formula	symmetry	case	theory	remark	result
quartz (SiO₂)	P3₂21	As_Si–B_Si complex, minimum-energy configuration at every charge state	HSE06	not checked against measurements	E(+/0) - E_VBM 0.72 eV; pressure coefficient of ε(+1/0) − EV 64 meV/GPa; pressure coefficient of the energy separation from the (+1/0) level up to the CBM 41 meV/GPa
4H-SiC	-	Au_Si defect, at the h site of Si, total magnetic moment 1 μ_B for q = -2 and 0 μ_B for q = -3	DD-r2SCAN	-	E(2-/3-) - E_VBM 2.84 eV; E_CBM - E(2-/3-) 0.66 eV
vacancy of B in free-standing monolayer h-BN	-	-	r2SCAN+rVV10	such values missed their lab check	E(0/-) - E_VBM 1.72 eV; absolute (0/-1) transition level (vacuum level = 0) -4.32 eV; E(-/2-) - E_VBM 5.56 eV; absolute (-1/-2) transition level (vacuum level = 0) -0.48 eV
baddeleyite-type HfO₂	-	C_Hf defect	r2SCAN with HSE06 band edges	an unsure finite-size correction; the host's gap may be too narrow	E(2-/4-) - E_VBM 4.79 eV; E_CBM - E(2-/4-) 0.90 eV
trigonal YOF	-	Si_F defect	DD-RSH-CAM	a charge may not be stable; the host's gap may be too wide	E(-/2-) - E_VBM 6.65 eV; E_CBM - E(-/2-) 1.88 eV; E(2-/3-) - E_VBM 6.84 eV; E_CBM - E(2-/3-) 1.69 eV
rutile MgF2	P42/mnm	Hf on Mg's site	HSE06	spin-orbit coupling matters here, and is left out; less sure for a partly filled d or f shell; the host's gap may be too narrow	E(2+/+) - E_VBM 6.07 eV; E_CBM - E(2+/+) 3.40 eV; E(+/0) - E_VBM 8.47 eV; E_CBM - E(+/0) 1.00 eV; E(0/-) - E_VBM 8.89 eV; E_CBM - E(0/-) 0.58 eV
beta-Si₃N₄	P6₃/m	Cd_Si defect, total spin moment of 1 μB in the -1 charge state and 0 μB in the -2 charge state	r2SCAN	this method missed its lab check	E(-/2-) - E_VBM 0.95 eV; E_CBM - E(-/2-) 4.04 eV
tetragonal BaTiO₃	P4mm	Ru_Ti defect	HSE06	the perfect host is probably unstable at 0 K; less sure for a partly filled d or f shell; a charge may not be stable; the host's gap is unsure	E(4+/3+) - E_VBM 0.08 eV; E_CBM - E(4+/3+) 3.29 eV; E(3+/2+) - E_VBM 0.29 eV; E_CBM - E(3+/2+) 3.08 eV
HfZrO₄	P1̄	Znᵢ defect, chemically ordered alloy	HSE06	a lower state may be missing; the host's gap may be too narrow; this method missed its lab check	E(2+/0) - E_VBM 4.30 eV; E_CBM - E(2+/0) 1.15 eV
wurtzite AlN	P63mc	interstitial Co	r2SCAN with HSE06 band edges	a lower state may be missing; less sure for a partly filled d or f shell; an unsure finite-size correction; the host's gap may be too narrow	E(3+/2+) - E_VBM 0.72 eV; E_CBM - E(3+/2+) 4.88 eV; E(2+/+) - E_VBM 1.40 eV; E_CBM - E(2+/+) 4.19 eV
bixbyite In₂O₃	Ia3̄	Cr_In defect, indium site having 6 oxygen neighbours, mean distance 2.19 Å, excess of spin-up over spin-down worth 1 μB at charge +2 and 2 μB at charge +1	r2SCAN	this method missed its lab check	E(2+/+) - E_VBM 0.36 eV; E_CBM - E(2+/+) 1.31 eV
beta-Ga₂O₃	-	Cr_Ga defect, gallium site having 4 oxygen neighbours, mean distance 1.84 Å, excess of spin-up over spin-down worth 0 μB at charge +3 and 1 μB at charge +2	r2SCAN	one charge would lose its carrier to a band; this method missed its lab check	E(3+/2+) - E_VBM -0.05 eV; E_CBM - E(3+/2+) 3.07 eV
an adatom of Cr on free-standing monolayer 2H-MoS2	-	-	HSE06	such values missed their lab check	E(+/0) - E_VBM 1.61 eV; E_CBM - E(+/0) 0.61 eV; absolute (+1/0) transition level (vacuum level = 0) -4.77 eV
Ru on W's site beside a vacancy of S in free-standing monolayer 2H-WS2	-	-	r2SCAN+rVV10+SOC	such values missed their lab check	E(+/0) - E_VBM -0.02 eV; E_CBM - E(+/0) 1.73 eV; absolute (+1/0) transition level (vacuum level = 0) -5.74 eV; E(0/-) - E_VBM 1.54 eV; E_CBM - E(0/-) 0.17 eV; absolute (0/-1) transition level (vacuum level = 0) -4.18 eV
zinc-blende SiGe	F-43m	Pt on Si's site, an ordered alloy, in its lowest form at each charge	HSE06	the same atoms are lower as another defect; the spin is unsure; not checked against measurements	E(0/-) - E_VBM 0.77 eV; pressure coefficient of ε(0/-1) − EV 4 meV/GPa; pressure coefficient of the energy separation from the (0/-1) level up to the CBM -21 meV/GPa
GaN	-	Moᵢ defect, minimum-energy configuration at every charge state	r2SCAN	not checked against measurements	E(2+/+) - E_VBM 1.89 eV; pressure coefficient of ε(+2/+1) − EV -1 meV/GPa; pressure coefficient of the energy separation from the (+2/+1) level up to the CBM 37 meV/GPa